According to vdW-DF2, atomic fluorine on the bare Mo(110) surface (0.89/nm² coverage) has a shortest F(adsorbate)-Mo(surface) bond length of 2.18 angstrom.

At the rev-vdW-DF2 level, HF on bare beta-Mo2N(001) (molecular adsorption, coverage 0.69 nm⁻²) (remark: the surface is metastable, as it has a lower form) shows a shortest F(adsorbate)-Mo(surface) bond length of 2.42 angstrom.